First-principles data

DFT (PBEsol) run on tetragonal Ga5AsSb4 in I-4, tetragonal finished: formation energy from the elements = -0.15 eV per atom